* hexagonal Hf3PtSb2Zr3 [P-62m]: PET-OMat-S (machine-learned potential) B_0 118 GPa
* monoclinic SbSe2 [C2/m], (001) biaxial strain, ε = +1%: HSE06+D3 (remark: doubtful: the result may have an error that comes from the set-up or the analysis) d_max from Se to its first coordination shell 2.881 Å
* orthorhombic CdO4U [Cmmm], uniaxial [001] strain of +2.4%, laterally clamped: HSE06 theoretical lowest direct bandgap 3.852 eV
* tetragonal Au2LaLi2 [I4/mmm], +1.6% biaxial (001) strain at constant perpendicular cell length: TM density of states within about 0.2 eV of the Fermi energy 0.481 states/eV per atom, E_strained − E_unstrained 3.612 meV per atom, mean biaxial stress (tension positive) 1.957 GPa
* NbO2 [I41/amd]: r2SCAN isotropic aggregate V_S 4.157 km s⁻¹, Debye temperature from elastic wave velocities 605.6 K; vs expt.: NbO2 (low-temperature phase (distorted rutile), I41/a): Debye temperature 596 K (from elastic constants); NbO2 (tetragonal, I41/a): transverse speed of sound 4.069 km/s (298 K, Hill average from single-crystal constants, ultrasonic pulse)
* RbAg2TlSe2 [P-3m1], P-3m1 order with 25% unlike pairs: HSE06 theoretical band gap E_g 0.9 eV
* Ga2AlPSe3 [Cm]: HSE06 theoretical lowest direct bandgap 1.593 eV
* TiNi6Pb [P4/mmm], on the lattice of TiNi6Ge: r2SCAN elastic constant C33 382.9 GPa, elastic constant C44 149.3 GPa, Poisson's ratio (Hill) 0.324, longitudinal sound speed in the polycrystalline material 6.284 km s⁻¹, isotropic aggregate V_S 3.209 km s⁻¹, Debye temperature from elastic wave velocities 478.4 K
* Sn4S3Te [C2/m]: PET-OMat-S (machine-learned potential) lowest optical phonon frequency at Γ (imaginary shown as negative) -60.18 cm^-1
* monoclinic Al5Ni2Ti [Cm]: AM05 density of states within about 0.2 eV of the Fermi energy 0.457 states/eV per atom
* ZrSnSe4, sheet, -1% biaxial strain in its plane: r2SCAN density of states within about 0.2 eV of the Fermi energy 0.138 states/eV per atom, E_strained − E_unstrained 2.189 meV per atom, mean normal membrane stress (tension positive) -0.797 N/m
* hexagonal Eu2GeSnZn2 [P-6m2]: HSE06 (remark: doubtful: it relaxed to a cell whose proportions differ from the given one's by over 8%) lowest optical phonon frequency at Γ (imaginary shown as negative) 51.53 cm^-1
* monoclinic Se6Sn2V [C2/m], uniaxial [010] strain of +3%, laterally clamped: vdW-DF-C09 net magnetic moment μ 0.1 μB per atom
* rhombohedral AuCoSn6 [R-3]: SevenNet-0 (machine-learned potential) B_0 62 GPa
* rhombohedral CdHg3MgTe5 [R3m]: LDA mean atomic volume 33 Å³ per atom
* FeC4O4 [Ibam], on the lattice of RuC4O4: r2SCAN+rVV10 hole effective mass (harmonic mean over directions) 3.133 m_0